Calculated properties

According to HSE06, tetragonal ordered Ga2GeSe0.5S0.5 in I-4 has a volume of 23.2 A^3/atom.